Calculated properties

Q: What does DFT-LDA give for a parallel bilayer of CdI2 in AbC CaB stacking (sites lettered from the bottom, anions in capitals) (remark: not checked against measurements)?
A: The E − E(AbC AbC) is 66.95 meV per unit cell and the vertical distance between the nearest atomic planes of adjacent layers is 4.077 angstrom.

Q: What does rev-vdW-DF2 give for a parallel bilayer of CaI2 midway between AbC AbC and AbC BcA stacking (registry given bottom first, anions in caps) (remark: not checked against measurements; sensitive to the choice of valence shells)?
A: The E − E(AbC AbC) is 19.39 meV per unit cell and the vertical distance between the nearest atomic planes of adjacent layers is 3.576 angstrom.